| Compound | Space group | Functional | Result |
|---|---|---|---|
| Pu2C3-type Y2C3 | - | r2SCAN | atomic volume 14 Å^3/atom |
| BaAu5Ga3 | No. 63 | r2SCAN | formation energy from the elements -0.4 eV atom⁻¹ |